formula & space group & case & functional & remark & magnetic moment [μB per atom] \\
\hline
IrCu & Pm3̄m, cubic & - & RPBE & doubtful & 0.4 \\
AgFe2Al3O8 & R3m & - & PBE+U & - & 0.0 \\
MgMnCo₂Ag₂ & P2₁/m, monoclinic & -1.5% axial strain in the [001] direction & PBEsol & - & 0.9 \\
Fe₃SO₆ & R3, rhombohedral & 15 GPa & r2SCAN & - & 0.4 \\